Computed values

gas-phase oxidative-addition pathway from RuCl₄ + H₂O to RuH(OH)Cl₄; ωB97X-D3(BJ); internuclear distance of the reacting O–H bond in the second reactant 0.96 Å; O-H Mayer BO (reacting bond, reactant 2) 1.00; oxygen partial charge in reactant 2 (Hirshfeld scheme) -0.33 e